Within rev-vdW-DF2, ReWS₄ (space group P-6m2) (at 6 GPa) is found to have an electronic DOS in a window of about ±0.2 eV centered on the Fermi energy of 0.512 states/eV per atom.

ordered Sc₀.₅In₀.₅N (space group Cm) (-3.6% uniaxial strain along [100], other dimensions held) was studied in PBEsol (remark: doubtful), where its effective mass of electrons equals 0.34 mₑ.

Within EAM (force field), L1₁-ordered CuPt (-1% biaxial strain in the (0001) plane) is found to have a strain-induced change in total energy of 2.717 meV atom⁻¹ and an average in-plane stress (tensile positive) of -3.451 GPa.

Within MACE-MPA-0+D3(BJ) (machine-learned potential), HfAl₂MgO₆ (space group R32) is found to have a formation energy of -3.21 eV/atom.

Within PBE, bismuth monophosphide (BiP) (space group P6₃mc) is found to have a relative energy vs. the R3m polymorph of 138.2 meV atom⁻¹.

Pt₂Co₃Fe₅ (space group P4/mmm) (-1% biaxial strain in the (001) plane) was studied in LDA, where its net magnetization equals 1.88 μB/atom.

Within PBE, SnPbSTe (space group R3m) (-1.2% biaxial strain in the (11-20) plane) is found to have a strain-induced change in total energy of 1.674 meV atom⁻¹ and an average in-plane stress (tensile positive) of -0.878 GPa.

Within PBE, Pb2ZrRuO6 (space group I4mm) is found to have a net magnetization of 0.20 μB/atom.

Within r2SCAN, fluorite calcium difluoride is found to have a static dielectric constant of 7.2. Measurements on it find a static permittivity of 6.76 (at 0.1 MHz).

MnCdO₂ (space group P3m1) was studied in PBEsol, where its electronic DOS in a window of about ±0.4 eV centered on the Fermi energy equals 0.167 states/eV per atom, its spin polarization ratio near the Fermi energy equals 66.18 % and its highest spin magnetic moment among all atomic sites equals 4.350 μB.

ordered Ru₂Ge₀.₅Si₀.₅ (space group P-6m2) was studied in r2SCAN, where its net magnetization equals 0.39 μB/atom.

Within AM05, SnCs₂Br₄Cl₂ (space group I4/mmm) is found to have a formation energy of -1.51 eV/atom.

Within PBE+U, Co₂K₃O₄ (space group Cmcm) is found to have a formation energy of -1.49 eV/atom.

NiFe₂ (space group P-3m1) (-0.75% biaxial strain in the (10-10) plane) was studied in MEAM (force field), where its strain-induced change in total energy equals 1.093 meV atom⁻¹ and its average in-plane stress (tensile positive) equals -2.009 GPa.

TiPt4Te6Se4 (space group P3m1) was studied in vdW-DF-cx, where its formation energy equals -0.36 eV/atom.

An isolated sheet of ordered SnS₀.₅Se₀.₅ was studied in PBE0@PBE, where its theoretical E_g^dir equals 1.966 eV.